First-principles data

Task: estimate the r2SCAN result for tetragonal CdBeSi2P4 in I-4.
Answer: energy separation ΔE to the next valence band 0.00 eV

Q: What does r2SCAN give for monoclinic cadmium hydroxide?
A: The energy separation ΔE to the next valence band is 0.00 eV.

Task: estimate the r2SCAN result for triclinic Na4ZnP6O18·6H2O in P-1.
Answer: energy separation ΔE to the next valence band 0.06 eV

Q: What does r²SCAN+rVV10 give for AcIBrF in R3m?
A: The energy separation ΔE to the next valence band is 0.00 eV.

Task: estimate the r²SCAN+rVV10 result for monoclinic C4H4BrCsN2O3 in P21/c.
Answer: energy separation ΔE to the next valence band 0.00 eV

Q: What does r²SCAN+rVV10 give for triclinic C21H15N3O in P-1?
A: The energy separation ΔE to the next valence band is 0.01 eV.

Task: estimate the r²SCAN+rVV10 result for trigonal Mo3WSe4S4 in P3m1.
Answer: energy separation ΔE to the next valence band 0.07 eV

Q: What does r2SCAN give for hexagonal AuRbCsH3 in P63/mmc?
A: The energy separation ΔE to the next valence band is 0.24 eV.